Formula, Case, Theory, Remark, Lower limit of log10 of the uptake rate on Mo(110) over that on Si3N4 (550 °C), Upper limit of log10 of the uptake rate on Mo(110) over that on Si3N4 (550 °C)
"bare Mo(110) vs. amorphous Si₃N₄ (4.3 nm⁻² NH₂, 4.3 nm⁻² NH)", "initial uptake of MoCl5 after the inhibitor ethanol (100 Pa; a layer with a one-molecule gap in each cell wherever it stays), under 10 Pa of precursor", transition-state theory on rev-vdW-DF2//r2SCAN+rVV10 (no better than guessing on published processes), "this method missed its lab check on sticking probabilities; first steps on ideal surfaces, not a film's selectivity; one patch of a glass that a learned potential made; the limits are for a further step that takes 1 s or no time; the slab has a lower form; this approach missed its lab check on selectivity; uptake on Mo(110) is rough; uptake on Si3N4 is rough", 0.4, 1.4